Computed values

Formula	Symmetry	Case	Method	Remark	Result	experimental value
chalcopyrite CuAlS2	I-42d	-1% biaxial strain in the (110) plane	GLLB-SC	-	calculated direct gap E_g,dir 3.847 eV	unstrained CuAlS2 (chalcopyrite, I-42d): band gap = 3.5 eV (direct)
monoclinic tetrabromomethane	-	external pressure of 4 GPa	HSE06+D3(BJ)	-	calculated direct gap E_g,dir 3.750 eV; hole eff. mass (directional harmonic avg.) 3.045 m_e	-
tetragonal MgSbAlTe4	#82	-	HSE06	-	calculated direct gap E_g,dir 1.134 eV; hole eff. mass (directional harmonic avg.) 0.382 m_e	-
trigonal BiInRbH	#156	-	r2SCANh	doubtful	calculated direct gap E_g,dir 0.681 eV	-
tetragonal TaAg2LiSe4	#82	-3% strain applied along the [100] axis	GLLB-SC	-	calculated direct gap E_g,dir 2.393 eV	-
tetragonal HgLiFrSe2	#119	-	r2SCAN0	-	calculated direct gap E_g,dir 2.436 eV; optical transition energy (median) 6.891 eV	-
cubic Co4ZnMgS8	#216	-	GW (G0W0@r2SCAN)	-	calculated direct gap E_g,dir 1.558 eV	-
tetragonal CaBeO2	#122	-	HSE06	-	calculated direct gap E_g,dir 6.701 eV	-